{"compound": "isolated neutral Cr–Pd atom pair", "system": "putative electronic ground state", "method": "scalar-relativistic r2SCAN", "gap from the lowest to the next electron configuration found with the atoms 2.2 Å apart [eV]": 0.26}
{"compound": "an isolated pair of neutral Co and Tl atoms", "system": "lowest electronic state found", "method": "scalar-relativistic r2SCAN", "gap from the lowest to the next electron configuration found with the atoms 0.35 Å apart [eV]": 0.09, "gap from the lowest to the next electron configuration found with the atoms 0.4 Å apart [eV]": 0.33, "gap from the lowest to the next electron configuration found with the atoms 0.45 Å apart [eV]": 0.51, "gap from the lowest to the next electron configuration found with the atoms 0.8 Å apart [eV]": 0.21, "gap from the lowest to the next electron configuration found with the atoms 0.9 Å apart [eV]": 0.46, "gap from the lowest to the next electron configuration found with the atoms 1 Å apart [eV]": 0.36}
{"compound": "isolated neutral K–Zr atom pair", "system": "putative electronic ground state", "method": "scalar-relativistic r2SCAN", "gap from the lowest to the next electron configuration found with the atoms 1.3 Å apart [eV]": 0.12, "gap from the lowest to the next electron configuration found with the atoms 1.4 Å apart [eV]": 0.16, "gap from the lowest to the next electron configuration found with the atoms 1.5 Å apart [eV]": 0.39, "gap from the lowest to the next electron configuration found with the atoms 1.6 Å apart [eV]": 0.46, "gap from the lowest to the next electron configuration found with the atoms 1.8 Å apart [eV]": 0.42, "gap from the lowest to the next electron configuration found with the atoms 2 Å apart [eV]": 0.35}
{"compound": "isolated neutral Mg–Ag atom pair", "system": "putative electronic ground state", "method": "scalar-relativistic r2SCAN", "gap from the lowest to the next electron configuration found with the atoms 1 Å apart [eV]": 0.33, "gap from the lowest to the next electron configuration found with the atoms 1.1 Å apart [eV]": 0.02, "gap from the lowest to the next electron configuration found with the atoms 1.2 Å apart [eV]": 0.30, "gap from the lowest to the next electron configuration found with the atoms 1.3 Å apart [eV]": 0.53, "gap from the lowest to the next electron configuration found with the atoms 1.4 Å apart [eV]": 0.71, "gap from the lowest to the next electron configuration found with the atoms 1.5 Å apart [eV]": 0.86}